When the (10-14) surface plane of rhombohedral Ac2PS (space group R-3m) is calculated with r2SCAN meta-GGA, the surface energy per unit area is 0.67 J m-2.

We ran r2SCAN meta-GGA on cubic ordered Mg3As1.5P0.5 (space group Ia-3) and found that its mass density is 2.90 g cm⁻³, its formation energy with respect to competing phases is 3 meV/atom and its crystal binding energy relative to isolated atoms is 3.03 eV/atom.

We ran r2SCAN meta-GGA on the (113) surface plane of tetragonal CuZrH (space group P4/nmm) and found that its surface energy per unit area is 2.00 J m-2.

We ran r2SCAN+rVV10 on monoclinic InCuBaS3 (space group Cm) and found that its V/N is 24.2 Å3/atom.

When tetragonal AuCr2B2 (space group I-4m2) is calculated with r2SCAN meta-GGA, the largest atomic magnetic moment is 2.06 μB, the magnetisation μ0M is 0.00 T, the absolute value of the spin polarization at EF is 0.00 % and the energy of the lowest non-ferromagnetic order relative to the ferromagnetic state is -127 meV per magnetic atom.

We ran r2SCAN meta-GGA on the (10-10) surface plane of hexagonal SbSi3N3 (space group P63mc) and found that its semilocal IP is 5.39 eV and its χ (semilocal DFT) is 3.56 eV.

We ran r2SCAN meta-GGA on tetragonal ThGaTlSe4 (space group P4/nbm) and found that its incompressibility is 32 GPa.

We ran r2SCAN+U on Rb2NaCeF6 (space group Fm-3m) (remark: the magnetic order is undecided) and found that its magnetization M is 0.10 μB per atom.

We ran HSEsol on RbTh2P3 (space group P-3m1) and found that its formation enthalpy is -1.28 eV/atom.

When the (113) surface plane of monoclinic Al8Mo2W (space group C2/m) is calculated with r2SCAN meta-GGA, the electron work function is 4.45 eV.

We ran r2SCAN meta-GGA on triclinic Al3Li2AsS4 (space group P1) and found that its magnetization M is 0.00 μB per atom.

When hexagonal CdCa2F6 (space group P-62m) is calculated with r2SCAN+rVV10, the formation enthalpy is -3.67 eV/atom.

When H_i in monoclinic SnTiO4 (space group P2/c) is calculated with the study of a defect in HSE06 (with r2SCAN+rVV10's lattice and size correction), the HSE06 donor level of Hi below the conduction band minimum is 0.59 eV, the HSE06 depth of the defect's deepest level from the nearer band edge is 0.59 eV and the formation energy of interstitial H⁺ at the valence band maximum (HSE06, relative to H2 gas) is -2.58 eV.

We ran r2SCAN+rVV10 on rhombohedral Sn3Ge19Si4 (space group R3) and found that its mass density is 5.07 g cm⁻³, its formation energy with respect to competing phases is 28 meV/atom and its crystal binding energy relative to isolated atoms is 4.08 eV/atom.

We ran r2SCAN+rVV10 on rhombohedral Bi3NiLa4S (space group R3m) and found that its magnetization M is 0.00 μB per atom.

When trigonal Hf5As4 (space group P-3m1) is calculated with r2SCAN meta-GGA, the magnetization M is 0.00 μB per atom.

We ran r2SCAN meta-GGA on orthorhombic GaPd4Ni2Si5 (space group Pmn21) and found that its modulus of rigidity is 68 GPa and its tensile modulus is 179 GPa.

We ran r2SCAN+rVV10 on rhombohedral PdLa6I8 (space group R-3) and found that its magnetization M is 0.00 μB per atom.

When HfSn3O8 (space group Pmmm) is calculated with r2SCAN meta-GGA, the magnetization M is 0.00 μB per atom.

When hexagonal Zr4Hf2Tl3N4 (space group P-6m2) is calculated with r2SCAN meta-GGA, the mass density is 10.81 g cm⁻³, the formation energy with respect to competing phases is 65 meV/atom, the crystal binding energy relative to isolated atoms is 5.90 eV/atom and the electronic DOS g(EF) is 0.49 per eV per atom.

When monoclinic SnPdTe4 (space group P2/m) is calculated with r2SCAN+rVV10, the calculated bandgap is 0.00 eV.

When the (010) surface plane of orthorhombic copper(II) chloride (space group Cmc21) is calculated with HSE06, as a correction to r2SCAN+rVV10, the HSE06 depth of the valence band maximum below the vacuum level is 8.30 eV and the depth of the HSE06 conduction band edge below the vacuum level at the most stable surface is 5.74 eV.

We ran HSE06 hybrid DFT on monoclinic Re2HfN6 (space group C2/c) and found that its calculated direct band gap is 2.08 eV and its calculated band gap including spin-orbit coupling is 1.83 eV.

We ran r2SCAN+rVV10 on the (10-13) surface plane of hexagonal Os4ErHo (space group P63mc) and found that its surface energy per unit area is 2.70 J m-2.